Formula & Symmetry & Case & expt. & Method & Remark & Surface energy [J m-2] \\
\hline
WTiO4(100) slab & I-4m2 & 5.8 Å film & - & GGA-PBE & doubtful: it includes the strain energy of another functional's geometry & 1.22 \\
beta-trisilicon tetranitride(0001) slab & P6_3/m & 4.4 Å film & Si3N4 (phase not stated): mean surface energy = 1.8 J/m² (clean powder surface) & MACE-MPA-0 (machine-learned potential) & - & 2.65 \\
Nb5CN4(110) slab & I4/m & 4.9 Å film & - & GGA-PBEsol & - & 1.99 \\
Ru2IrNi2Al5(110) slab & P4mm & 4.2 Å film & - & GGA-PBE & doubtful: it includes the strain energy of another functional's geometry & 2.05 \\
Sc2InGaN4 & P4/mmm & (110) surface, 9.0 Å film & - & GGA-PBEsol & - & 1.00 \\
InGaSb2 & P3m1 & (11-20) surface, 4.5 Å film & - & PET-OMat-S (machine-learned potential) & - & 0.30 \\
AlCu(110) slab & P4/mmm & 10.0 Å film & - & SevenNet-l3i5 (machine-learned potential) & - & 1.20 \\
AgCuGa2O4(11-20) slab & P-6m2 & 7.5 Å film & - & GGA-PBEsol & - & 1.07 \\
ordered Mg0.6Zn0.4O(010) slab & Immm & 6.4 Å film & - & r²SCAN & - & 0.99 \\
TaNbC(11-20) slab & P3m1 & 6.2 Å film & - & r²SCAN & - & 3.52 \\
YCuAs2 & P4/nmm & (100) surface, 3.9 Å film & - & GGA-PBEsol & - & 1.16 \\
lithium gallium ditelluride(11-20) slab & R3m & 19.8 Å film & - & r²SCAN & doubtful: it includes the strain energy of another functional's geometry & 0.16 \\
BaSeS(010) slab & Cc & 4.9 Å film & - & SevenNet-0+D3(BJ) (machine-learned potential) & - & 0.50 \\
L10 FeNi & P4/mmm & (110) surface, 7.0 Å film & - & AM05 & doubtful: it includes the strain energy of another functional's geometry & 3.12 \\
HfNbC2(10-10) slab & R-3m & 5.5 Å film & - & r²SCAN & doubtful: it includes the strain energy of another functional's geometry & 3.77 \\
L10 FePd & P4/mmm & (110) surface, 7.7 Å film & - & GGA-PBE & - & 1.78 \\
CuInSTe & R3m & (11-20) surface, 6.3 Å film & - & rSCAN & doubtful: it includes the strain energy of another functional's geometry & 0.34 \\
MnPBr(100) slab & Pca2_1 & 11.7 Å film & - & LDA & not the ground state; doubtful: it includes the strain energy of another functional's geometry & 0.46 \\
Co2Pd(001) slab & Immm & 4.0 Å film & - & PET-OMat-S (machine-learned potential) & - & 2.48 \\
PtNiGe2(010) slab & P2_1/m & 7.2 Å film & - & SevenNet-0 (machine-learned potential) & - & 0.90 \\
LiGeSi(11-20) slab & R3m & 7.7 Å film & - & PET-MAD-S 1.6 (machine-learned potential) & - & 0.78 \\
SiC3(11-20) slab & R3m & 4.2 Å film & - & MEAM (force field) & - & 3.11 \\
TiNbCN(11-20) slab & R3m & 4.6 Å film & - & vdW-DF-C09 & doubtful: it includes the strain energy of another functional's geometry & 3.57 \\
Fe3Co2 & R-3m & (0001) surface, 4.1 Å film & - & r²SCAN & doubtful: it includes the strain energy of another functional's geometry & 2.81 \\